First-principles data

crystal, space group, case, functional, result
CoAgAl, I4mm, +0.8% uniaxial strain along [001], RPBE, mean Fermi velocity ⟨v_F⟩ 4.337 10⁵ m/s
L11 PtCu, R-3m, +1% biaxial strain in the (0001) plane, GGA-PBE, mean Fermi velocity ⟨v_F⟩ 6.939 10⁵ m/s; strain-induced change in total energy 2.935 meV/atom; mean in-plane stress σ_∥ (positive = tensile) 3.450 GPa